Simulation summary

monoclinic HfO2(001) sandwiched between TaN(001) electrodes, model's only Ta atom bonded to five N in the electrode in a stack by PBEsol on r2SCAN geometries (remark: atoms' shifts narrowly missed their lab check; one small model of the interface; the stack has a lower, rebuilt form) -> frozen-orbital (initial-state) Ta 4f binding-energy shift w.r.t. the average in the interior of the electrode -0.23 eV